[DFT (r2SCAN)] non-crystalline InGaZnO4 formed by cooling at 270 kelvin per picosecond, O atom (bonded to 2 In and 1 Zn; to 1 In, 1 Ga and 1 Zn without the defect; 2.19 Å from the defect) at an O vacancy (charge +2; the missing O was bonded to 2 In and 1 Zn; nearest metals Zn at 2.0 Å, In at 2.0 Å, In at 2.6 Å, Ga at 3.1 Å and Ga at 3.2 Å) (remark: such values missed their lab check; a learned potential made the glass): C_Q (e²qQ/h) of ¹⁷O = 5.81 MHz, asymmetry parameter η of the electric field gradient tensor = 0.40